First-principles data

The ligand transfer F* + CF3COOH → CF3COO* + HF, which hands CF3COO to a top Si atom (originally bonded to 3 O and 1 F) on α-cristobalite SiO2(101), θ(F) = 4.9 nm⁻² (surface area of 1.63 nm² per cell) was studied in transition-state theory on r2SCAN+rVV10 (remark: this method missed its lab check on barriers), where its log10 of the rate of crossing the barrier in s⁻¹ (from the gas at 1 Torr, per free site, 150 °C) equals -7.9, its log10 of the rate of crossing the barrier in s⁻¹ (from the gas at 1 Torr, per free site, 250 °C) equals -6.4, its log10 of the rate of crossing the barrier in s⁻¹ (from the gas at 1 Torr, per free site, 350 °C) equals -5.4, its log10 of the rate constant of crossing the barrier in s⁻¹ (from the adsorbed state, 150 °C) equals -1.6, its log10 of the rate constant of crossing the barrier in s⁻¹ (from the adsorbed state, 250 °C) equals 0.9 and its log10 of the rate constant of crossing the barrier in s⁻¹ (from the adsorbed state, 350 °C) equals 2.6. The etch step (*Si)GeI3 + H2O(g) → *SiH + GeI3(OH)(g) (H2O breaking the last Ge-Si back bond) on slab of Si(111) whose top-layer atoms are each capped with one H (simulation cell of 1.15 nm²) was studied in transition-state theory on RPBE//r2SCAN+rVV10 (remark: r2SCAN+rVV10 missed its lab check on barriers; a lower path may exist; a structure isn't fully relaxed), where its log10 of the rate of crossing the barrier in s⁻¹ (from the gas at 1 Torr, per free site, 25 °C) equals -27.6, its log10 of the rate of crossing the barrier in s⁻¹ (from the gas at 1 Torr, per free site, 250 °C) equals -14.6 and its log10 of the rate of crossing the barrier in s⁻¹ (from the gas at 1 Torr, per free site, 600 °C) equals -7.5.